DFT results

| crystal | space group | case | functional | remark | result |
|---|---|---|---|---|---|
| ordered InSe0.5S0.5 | R3m, rhombohedral | electrons as charge carriers | r2SCAN + SOC | The undoped crystal's own electrons and holes change the coefficient by 10 μV/K or more up to 10¹⁸ per cm³ at 300 K, up to 10¹⁹ at 600 K and up to 10²⁰ at 900 K, and the second set's often at heavier doping and lower temperature too. Those values hang on the gap, and on giving electrons and holes the same relaxation time. r2SCAN usually makes a gap too narrow. HSE06 gives these bands a gap of 0.49 eV | S (300 K, doping 1e+18 cm⁻³) -430 μV/K; S (300 K, doping 1e+19 cm⁻³) -254 μV/K; S (300 K, doping 1e+20 cm⁻³) -114 μV/K; S (300 K, doping 1e+21 cm⁻³) -51 μV/K |
| SrGaNbO5 | C2/c | electrons | HSE06 + SOC | - | S (300 K, doping 1e+18 cm⁻³) -516 μV/K; S (300 K, doping 1e+19 cm⁻³) -322 μV/K; S (300 K, doping 1e+20 cm⁻³) -154 μV/K; S (300 K, doping 1e+21 cm⁻³) -79 μV/K |
| platinum selenide PtSe | P4_2/mmc, tetragonal | positive charge carriers (holes) | HSE06 + SOC | - | S (300 K, doping 1e+18 cm⁻³) 597 μV/K; S (300 K, doping 1e+19 cm⁻³) 400 μV/K; S (300 K, doping 1e+20 cm⁻³) 208 μV/K; S (300 K, doping 1e+21 cm⁻³) 71 μV/K |
| In3AsP2 | Cc, monoclinic | positive charge carriers (holes) | r2SCAN + SOC | The undoped crystal's own electrons and holes change the coefficient by 10 μV/K or more up to 10¹⁸ per cm³ at 900 K, and the second set's often at heavier doping and lower temperature too. Those values hang on the gap, and on giving electrons and holes the same relaxation time. r2SCAN usually makes a gap too narrow. HSE06 gives these bands a gap of 1.02 eV | S (300 K, doping 1e+18 cm⁻³) 477 μV/K; S (300 K, doping 1e+19 cm⁻³) 285 μV/K; S (300 K, doping 1e+20 cm⁻³) 130 μV/K; S (300 K, doping 1e+21 cm⁻³) 46 μV/K |
| Ge2Sb2Se5 | P-3m1, trigonal | positive charge carriers (holes) | r2SCAN + SOC | The undoped crystal's own electrons and holes change the coefficient by 10 μV/K or more up to 10²⁰ per cm³ at 300 K, up to 10²⁰ at 600 K and up to 10²⁰ at 900 K, and the second set's often at heavier doping and lower temperature too. Those values, of which some even have their sign reversed, hang on the overlap, and on giving electrons and holes the same relaxation time. r2SCAN can close a real gap. HSE06 gives these bands no gap | S (300 K, doping 1e+18 cm⁻³) -2 μV/K; S (300 K, doping 1e+19 cm⁻³) 4 μV/K; S (300 K, doping 1e+20 cm⁻³) 48 μV/K; S (300 K, doping 1e+21 cm⁻³) 12 μV/K |
| tetragonal CsAuCl3 perovskite | - | electrons as charge carriers | r2SCAN + SOC | The undoped crystal's own electrons and holes change the coefficient by 10 μV/K or more up to 10¹⁸ per cm³ at 600 K and up to 10¹⁹ at 900 K, and the second set's often at heavier doping and lower temperature too. Those values hang on the gap, and on giving electrons and holes the same relaxation time. r2SCAN usually makes a gap too narrow. HSE06 gives these bands a gap of 0.94 eV | S (300 K, doping 1e+18 cm⁻³) -518 μV/K; S (300 K, doping 1e+19 cm⁻³) -320 μV/K; S (300 K, doping 1e+20 cm⁻³) -127 μV/K; S (300 K, doping 1e+21 cm⁻³) -18 μV/K |
| Sr3MoO6 | C2/m | holes | HSE06 + SOC | - | S (300 K, doping 1e+18 cm⁻³) 646 μV/K; S (300 K, doping 1e+19 cm⁻³) 449 μV/K; S (300 K, doping 1e+20 cm⁻³) 263 μV/K; S (300 K, doping 1e+21 cm⁻³) 139 μV/K |
| TmMoO4Cl | C2/m, monoclinic | positive charge carriers (holes) | r2SCAN + SOC | - | S (300 K, doping 1e+18 cm⁻³) 719 μV/K; S (300 K, doping 1e+19 cm⁻³) 520 μV/K; S (300 K, doping 1e+20 cm⁻³) 321 μV/K; S (300 K, doping 1e+21 cm⁻³) 111 μV/K |
| barium vanadium oxide Ba2V2O7 | P-1, triclinic | electrons as charge carriers | r2SCAN + SOC | The electrons are so heavy that they may hop rather than move in bands, which the calculation assumes | S (300 K, doping 1e+18 cm⁻³) -734 μV/K; S (300 K, doping 1e+19 cm⁻³) -535 μV/K; S (300 K, doping 1e+20 cm⁻³) -337 μV/K; S (300 K, doping 1e+21 cm⁻³) -144 μV/K |
| SrCaGaGeN | P2_1/m, monoclinic | positive charge carriers (holes) | r2SCAN + SOC | The undoped crystal's own electrons and holes change the coefficient by 10 μV/K or more up to 10¹⁸ per cm³ at 300 K, up to 10¹⁹ at 600 K and up to 10²⁰ at 900 K, and the second set's often at heavier doping and lower temperature too. Those values hang on the gap, and on giving electrons and holes the same relaxation time. r2SCAN usually makes a gap too narrow. HSE06 gives these bands a gap of 0.49 eV | S (300 K, doping 1e+18 cm⁻³) 325 μV/K; S (300 K, doping 1e+19 cm⁻³) 215 μV/K; S (300 K, doping 1e+20 cm⁻³) 78 μV/K |
| BaCu4S3 | Cmcm | electrons | r2SCAN + SOC | The undoped crystal's own electrons and holes change the coefficient by 10 μV/K or more up to 10¹⁸ per cm³ at 300 K, up to 10¹⁹ at 600 K and up to 10¹⁹ at 900 K, and the second set's often at heavier doping and lower temperature too. Those values hang on the gap, and on giving electrons and holes the same relaxation time. r2SCAN usually makes a gap too narrow. HSE06 gives these bands a gap of 0.88 eV | S (300 K, doping 1e+18 cm⁻³) -318 μV/K; S (300 K, doping 1e+19 cm⁻³) -170 μV/K; S (300 K, doping 1e+20 cm⁻³) -52 μV/K |
| ordered Hg0.5Zn0.5Se | I-42d, tetragonal | electrons as charge carriers | r2SCAN + SOC | The undoped crystal's own electrons and holes change the coefficient by 10 μV/K or more up to 10¹⁸ per cm³ at 900 K, and the second set's often at heavier doping and lower temperature too. Those values hang on the gap, and on giving electrons and holes the same relaxation time. r2SCAN usually makes a gap too narrow. HSE06 gives these bands a gap of 0.92 eV | S (300 K, doping 1e+18 cm⁻³) -137 μV/K; S (300 K, doping 1e+19 cm⁻³) -46 μV/K |
| tr3-CaSi2 | - | positive charge carriers (holes) | r2SCAN + SOC | The undoped crystal's own electrons and holes change the coefficient by 10 μV/K or more up to 10²⁰ per cm³ at 300 K, up to 10²¹ at 600 K and up to 10²¹ at 900 K, and the second set's often at heavier doping and lower temperature too. Those values, of which some even have their sign reversed, hang on the overlap, and on giving electrons and holes the same relaxation time. r2SCAN can close a real gap | S (300 K, doping 1e+18 cm⁻³) -35 μV/K; S (300 K, doping 1e+19 cm⁻³) -35 μV/K; S (300 K, doping 1e+20 cm⁻³) -34 μV/K; S (300 K, doping 1e+21 cm⁻³) 8 μV/K |
| Rb6Si2O7 | P2_1/c, monoclinic | positive charge carriers (holes) | HSE06 + SOC | - | S (300 K, doping 1e+18 cm⁻³) 670 μV/K; S (300 K, doping 1e+19 cm⁻³) 472 μV/K; S (300 K, doping 1e+20 cm⁻³) 276 μV/K; S (300 K, doping 1e+21 cm⁻³) 93 μV/K |
| SrYCuSe2S | Cmcm, orthorhombic | positive charge carriers (holes) | HSE06 + SOC | - | S (300 K, doping 1e+18 cm⁻³) 481 μV/K; S (300 K, doping 1e+19 cm⁻³) 292 μV/K; S (300 K, doping 1e+20 cm⁻³) 138 μV/K; S (300 K, doping 1e+21 cm⁻³) 47 μV/K |
| cesium selenide Cs2Se3 | Cmc2_1, orthorhombic | electrons as charge carriers | HSE06 + SOC | - | S (300 K, doping 1e+18 cm⁻³) -459 μV/K; S (300 K, doping 1e+19 cm⁻³) -264 μV/K; S (300 K, doping 1e+20 cm⁻³) -100 μV/K; S (300 K, doping 1e+21 cm⁻³) -18 μV/K |